r²SCAN+rVV10 predicts that (La, V) co-doped monoclinic HfO2 (P21/c) with 3.12% La and 3.12% V on the cation sites (cell and ions relaxed to zero stress, single Hf30LaVO64 SQS cell) has an effective coordination number of La of 6.7, a mean bond length of La of 2.344 Å, an effective coordination number of Hf of 6.7, a mean bond length of Hf of 2.127 Å, an effective coordination number of V of 4.2 and a mean bond length of V of 1.852 Å. r²SCAN-D4/SMD//B3LYP-D4 predicts that water attack on the B–O bond of the [BF3–OSiH3]⁻ cluster (BSG model) in aqueous solution (direct mechanism in pure water, no adduct, 3 extra explicit H2O) (remark: this method missed its lab check) has a Gibbs energy of the reactant complex relative to the separated reactants (25 °C) of 9.2 kJ/mol, a Gibbs energy of the transition state relative to the separated reactants (B-O forms and B-O breaks, 25 °C) of 147.1 kJ/mol and a Gibbs energy of the product complex relative to the separated reactants (25 °C) of 19.3 kJ/mol. DFT-HSE06 predicts that a complex of a Hf atom occupying an In lattice site and a Ga vacancy (Hf_In–V_Ga) in IGZO (space group P2/m) (ordered cations, on the In site with 6 O neighbours (mean 2.19 Å), spin 0 μB at q = +2 and 1 μB at q = +1, metastable configuration at q = +2 and +1) (remark: the same atoms are lower as another defect; the spin is unsure; may be a broken-symmetry spin state; the carrier changes its orbital on the way; from an extrapolated curve; such barriers missed their lab check, and real ones can be far lower) has a classical capture barrier from the configuration-coordinate curves (hole capture at charge +1) of 0.02 eV. optB88-vdW//rev-vdW-DF2 predicts that the reaction Ru(tmm)(CO)3* → Ru(CH2C(CH)CH2)(CO)3* + H* on Ru(0001) precovered with 7.5 CO per nm² (1.59 nm² cell, tmm: trimethylenemethane) (remark: the same calculation in rev-vdW-DF2 missed its lab check on clean surfaces' barriers) has an activation barrier from the adsorbed reactant of 0.49 eV, an energy of the transition state relative to the gas-phase reactant of -1.84 eV and an energy of the transition state less that on the clean surface, both relative to the gas of 0.89 eV.